L12 Pt3Ti in Pm-3m, #221 by DFT-PBEsol -> density 17.73 g/cm³, states at Fermi level 0.27 per eV per atom
YF3 in P63/m by DFT-r2SCAN -> density 4.54 g/cm³, energy above competing phases 18 meV/atom, cohesive energy 6.16 eV/atom; vs measured: YF3 (Pnma): cohesive energy 6.14 eV per atom (heats of formation); YF3 (orthorhombic YF3 type, Pnma): density 5.069 g/cm³ (X-ray density, X-ray diffraction)